| Crystal | System | Method | Remark | Electron-impact total ionization cross section (TICS) at 200 eV [Å²] | Electron-impact total ionization cross section (TICS) at 500 eV [Å²] | Electron-impact total ionization cross section (TICS) at 1000 eV [Å²] |
|---|---|---|---|---|---|---|
| gaseous SO2H2 | name: dihydridodioxosulfur | binary-encounter-Bethe (BEB) theory on G0W0 levels//ωB97X-D3(BJ) | not checked against measurements | 5.55 | 3.42 | 2.11 |
| gaseous CF3SF5 | name: trifluoromethylsulfur pentafluoride | binary-encounter-Bethe (BEB) theory on G0W0 levels//ωB97X-D3(BJ) | not checked against measurements | 12.1 | 8.15 | 5.24 |
| gaseous SnF4(AsH3) | name: (arsine)tetrafluorotin | binary-encounter-Bethe (BEB) theory on G0W0 levels//ωB97X-D3(BJ) | not checked against measurements | 10.5 | 6.60 | 4.12 |